Computed values

Crystal & Space group & Method & Remark & Result & measured \\
\hline
Sc1 Ti2 & Cmcm, no. 63 & r2SCAN meta-GGA & The state that began with all its spins parallel has lost its moments, and lies 15 meV per spin above this order in r2SCAN, which is far less than parallel spins do in the model. So its spins don't follow the model, and none of these values can be relied on & Neel temperature 215 K; mean field temperature 334 K & - \\
Ga4 Sc1 V2 & I4/mmm, no. 139 & r2SCAN meta-GGA & The state that began with all its spins parallel has lost its moments, and lies 115 meV per spin above this order in r2SCAN, which is far less than parallel spins do in the model. So its spins don't follow the model, and none of these values can be relied on & Neel temperature 981 K; mean field temperature 1340 K; Curie Weiss temperature -716 K; magnon bandwidth 740 meV; fastest magnon speed 180 km/s; slowest magnon speed 140 km/s & - \\
In2 Sc1 Y1 & Pmmm, no. 47 & r2SCAN meta-GGA & - & Neel temperature 164 K; fastest magnon speed 44 km/s; slowest magnon speed 24 km/s & - \\
MoCr4Ir & F-43m & r2SCAN meta-GGA & The state that began with all its spins parallel has lost its moments, and lies 1.9 meV per spin above this order in r2SCAN, which is far less than parallel spins do in the model. So its spins don't follow the model, and none of these values can be relied on & Neel temperature 55 K; mean field temperature 115 K; Curie Weiss temperature -210 K & - \\
RaRu2O6 & P-31m & r2SCAN meta-GGA & - & Neel temperature 353 K & - \\
Co1 Si1 Y1 & Pnma, no. 62 & r2SCAN meta-GGA & - & Neel temperature 196 K & - \\
Al2 Cr1 & Pnma, no. 62 & r2SCAN meta-GGA & - & Neel temperature 813 K; mean field temperature 1030 K; Curie Weiss temperature -70 K; magnon bandwidth 282 meV; fastest magnon speed 52 km/s & - \\
Fe1 Nb2 S4 & P-3m1, no. 164 & r2SCAN meta-GGA & - & Neel temperature 87 K; mean field temperature 111 K; Curie Weiss temperature 79 K; magnon bandwidth 23 meV & - \\
Mn1 Nb6 Ru1 & I4/mmm, no. 139 & r2SCAN meta-GGA & - & Neel temperature 494 K; mean field temperature 605 K; Curie Weiss temperature 333 K; magnon bandwidth 323 meV; fastest magnon speed 74 km/s; slowest magnon speed 46 km/s & - \\
Ir2 O7 Sr3 & I4/mmm, no. 139 & r2SCAN meta-GGA & - & Neel temperature 136 K & Ir2 O7 Sr3 (phase not stated): Néel temperature 285 K (weak ferromagnetic moment at onset) \\
Cr3 Ga1 N1 & P-4m2, no. 115 & r2SCAN meta-GGA & - & Neel temperature 528 K; mean field temperature 1240 K; magnon bandwidth 330 meV; fastest magnon speed 39 km/s & - \\
Ba1 Mn1 S3 & Pnma, no. 62 & r2SCAN meta-GGA & - & Neel temperature 48 K; mean field temperature 181 K; Curie Weiss temperature -187 K; magnon bandwidth 34 meV & - \\
Ni1 O2 Rb2 & I4/mmm, no. 139 & r2SCAN+U & - & Neel temperature 1.1 K & - \\
BaSr7Mn2Ti6O24 & Amm2 & r2SCAN meta-GGA & - & Neel temperature 33 K; mean field temperature 127 K; Curie Weiss temperature -142 K; magnon bandwidth 21 meV; slowest magnon speed 3.8 km/s & - \\
Al3 Sc5 & I4/mmm, no. 139 & r2SCAN meta-GGA & - & Neel temperature 183 K; mean field temperature 363 K; Curie Weiss temperature 246 K; magnon bandwidth 649 meV; fastest magnon speed 29 km/s & - \\
Cr2RhIr & Cmmm & r2SCAN meta-GGA & - & Neel temperature 889 K; mean field temperature 1320 K & - \\